Calculated properties

When tetragonal Cu₂InRh (space group P4/mmm) is calculated with DFT-LDA, the E_f is -0.16 eV atom⁻¹.